Computed values

Calculations on CuAu-ordered GaAlAs<sub>2</sub> (carriers: both) with a model fitted to full electron-phonon transport (PBEsol, on bands fitted to HSE06's, with spin-orbit coupling) yield an optimized power factor S²σ for electron doping (directional mean, model calibrated on full matrix elements) of 30 μW/(cm K²) and a p-type PF_max (averaged over directions, model fitted to full electron-phonon matrix elements) of 21 μW/(cm K²).